Computed values

Bi2CaO6Zr [R-3] by SG4 → directionally averaged hole effective mass (harmonic mean) 1.422 m₀, Voigt–Reuss–Hill shear modulus 48.17 GPa, isotropic Young's modulus in the Voigt–Reuss–Hill (VRH) scheme 121.4 GPa, C11 168.9 GPa, C12 75.42 GPa